MnCu$_2$Al Heusler alloy (space group #225) / LDA / formation energy per atom -0.05 eV/atom